{"formula": "Hf6Mn3NiIr2", "sg": "Immm, No. 71", "xc": "DFT-LDA", "remark": "doubtful: it includes the strain energy of another functional's geometry", "energy of mixing from Hf2MnIr and Hf2MnNi in the Fm-3m structure [meV/atom]": 14.20}